compound & case & method & remark & result \\
\hline
AlN(10-10) (clean surface) & N atom (bonded to 2 C and Hf) of intact adsorbed Hf(NEtMe)4, coverage 0.59 per nm² & PBEsol ΔSCF on r2SCAN+rVV10 geometries & its lab check passed, but had no case like this; partly dissociated, with a bond stretched by over 18%; at best metastable, as a reacted form is lower & N 1s binding energy (referenced to the vacuum level of the adsorbate-free surface, calibrated to one measured line) 403.15 eV; N 1s binding energy shift relative to the substrate peak 1.80 eV \\
NH-terminated TiN(111) (1 ML of NH on the sites of the next N layer) & N atom (in C4H12NSi; bonded to 2 C and Si) of the adsorbed product of the step N-H* + SiH2(NEt2)2 → N-SiH2(NEt2)* + HNEt2, coverage 1.08 per nm² & PBEsol ΔSCF on r2SCAN+rVV10 geometries & its lab check passed, but had no case like this; an idealized termination; the product may have lower forms; the hole is probably overscreened in this small cell & binding energy of the N 1s photoemission line (zero at the Fermi level, calibrated using one measured line) 399.41 eV; N 1s binding energy shift relative to the substrate peak 1.98 eV \\
bare β-Si3N4(0001) & N atom (bonded to 2 C and Zr, and to Si of the surface; one of 3 alike) of intact adsorbed ZrCp(NMe2)3, coverage 0.67 per nm² & PBEsol ΔSCF on r2SCAN+rVV10 geometries & its lab check passed, but had no case like this; the surface is metastable, as it has a lower form; partly dissociated, with a bond stretched by over 18% & N 1s binding energy (referenced to the vacuum level of the adsorbate-free surface, calibrated to one measured line) 404.77 eV; N 1s binding energy shift relative to the substrate peak 1.95 eV \\
amorphous HfO2 with 6.7 OH per nm² & N atom (bonded to 2 C and Ta; one of 4 alike) of intact adsorbed Ta(NMe2)5, coverage 0.84 per nm² & HSE06 ΔSCF on r2SCAN+rVV10 geometries & its lab check passed, but had no case like this; one small patch, and a learned potential made the glass; a bond of the surface opens & N 1s binding energy (referenced to the vacuum level of the adsorbate-free surface, calibrated to one measured line) 402.45 eV \\
bare (111)-oriented copper surface & N atom (bonded to 2 C and Ge, and to Cu of the surface) of intact adsorbed Ge(NMe2)4, coverage 1.14 per nm² & r2SCAN ΔSCF on r2SCAN+rVV10 geometries & its lab check passed, but had no case like this; the hole is probably overscreened in this small cell & binding energy of the N 1s photoemission line (zero at the Fermi level, calibrated using one measured line) 399.38 eV \\
clean Si(111) 2×2, adatom/rest-atom reconstructed & N atom (bonded to 2 C, and to Si of the surface) of intact adsorbed pyridine, coverage 0.65 per nm² & HSE06 ΔSCF on r2SCAN+rVV10 geometries & the real surface's full reconstruction is left out & N 1s binding energy (referenced to the vacuum level of the adsorbate-free surface, calibrated to one measured line) 403.44 eV \\
α-cristobalite SiO2(101) with 4.9 F per nm² & N atom (in C2H6N; bonded to 2 C, and to Si of the surface) of reacted Zr(NMe2)4 (split into C6H18FN3Zr (with F from the slab, on O and Si) and C2H6N (on Si)), coverage 0.61 per nm² & HSE06 ΔSCF on r2SCAN+rVV10 geometries & its lab check passed, but had no case like this; other products may be lower & N 1s binding energy (referenced to the vacuum level of the adsorbate-free surface, calibrated to one measured line) 405.23 eV \\
bare Mo(110) & N atom (bonded to C and Mo, and to Mo of the surface; one of 2 alike) of intact adsorbed Mo(NtBu)2(NMe2)2, coverage 0.65 per nm² & RPBE ΔSCF on r2SCAN+rVV10 geometries & its lab check passed, but had no case like this; at best metastable, as a reacted form is lower & binding energy of the N 1s photoemission line (zero at the Fermi level, calibrated using one measured line) 396.83 eV \\